[DFT-PBE] PtNi2Al3 (space group Cmmm), (010) surface, 18.5 Å film: calculated band gap = 0.00 eV
[DFT-PBE] TiMoCoAu (space group P4mm), (110) surface, 4.5 Å film: surface energy = 1.71 J/m²
[PET-MAD-S 1.6 (machine-learned potential)] InSb3Te6, Cl substitutional on Te (site 5 of 6) in a sheet, 1 in 12: substitution energy = -0.72 eV
[DFT-PBEsol] pyrite FeS2 (space group Pa-3), (001) surface, 5.3 Å film (remark: doubtful): mean distance to the nearest neighbour = 2.162 Å, distance between the film's outermost nuclei = 3.847 Å, shortest distance between two atoms = 2.159 Å
[DFT-PBEsol] (110)-oriented c-boron nitride surface, 5.1 Å film: ionization potential = 6.52 eV
[PBE+D3(BJ)] SnSb2Se2Te2 (space group R3m), ultrathin sheet, 1 layer (remark: doubtful): ionization potential = 5.05 eV
[rev-vdW-DF2] PdSeS (space group P21/c): lattice constant a = 5.655 Å, lattice constant b = 5.750 Å, lattice constant c = 7.457 Å
[DFT-PBEsol] W3Ag (space group Cmmm), (010) surface, 4.4 Å film: surface energy = 2.51 J/m²